{"compound": "Si2ZrTiO8", "space_group": "Cmm2", "method": "PBEsol", "cell volume per atom [A^3/atom]": 9.6}
{"compound": "Ba2 H2 Se1", "space_group": "I4/mmm", "system": "+1% biaxial strain in the (100) plane", "method": "PBEsol", "cell volume per atom [A^3/atom]": 23.5}